Simulation summary

Ba₂AsVN₄ [P4mm]; r2SCAN; calculated bandgap energy 0.0 eV
LuNi₃Si₂ [P6/mmm]; vdW-DF-C09; calculated bandgap energy 0.0 eV
OsP₆O₁₂ [R3̄]; HSE06+D3(BJ); calculated bandgap energy 0.0 eV
Hf3Zr3GaBi2 [P-62m]; PBEsol; calculated bandgap energy 0.0 eV